HSE06 run on In₃GaBP₂As₃ (space group C2, monoclinic) (remark: doubtful: it includes the strain energy of another functional's geometry) finished: energy of mixing from In3Ga2P2As3 and In3B2P2As3 in the Imm2 structure = -14.01 meV/atom